HSE06 run on tetrapalladium sulfide [P-421c, no. 114], +3.6% axial strain in the [100] direction finished: density of states within about 0.2 eV of the Fermi level = 0.367 states/eV per atom, energy relative to the unstrained cell = 6.136 meV/atom, uniaxial stress, positive in tension = 3.696 GPa
r2SCAN run on Hf2IrCu [Fm-3m], on the lattice of Hf2FeCu finished: density of states within about 0.2 eV of the Fermi level = 0.597 states/eV per atom, mean Fermi velocity = 4.455 10⁵ m/s
HSE06 run on TiNbZn2 [P4/mmm, no. 123], -2% axial strain in the [100] direction finished: density of states within about 0.2 eV of the Fermi level = 0.487 states/eV per atom, mean Fermi velocity = 5.050 10⁵ m/s, energy relative to the unstrained cell = 2.556 meV/atom, uniaxial stress, positive in tension = -2.608 GPa
LDA run on metallic silver, +2% axial strain in the [110] direction finished: density of states within about 0.2 eV of the Fermi level = 0.256 states/eV per atom, mean Fermi velocity = 14.37 10⁵ m/s, Drude plasma energy (mean over directions) = 9.360 eV, resistivity times mean free path, ρλ (mean over directions) = 8.156 10⁻¹⁶ Ω m², energy relative to the unstrained cell = 1.452 meV/atom, uniaxial stress, positive in tension = 1.961 GPa [measured: unstrained Ag (Fm-3m): plasma energy = 9.2 eV (optical constants)]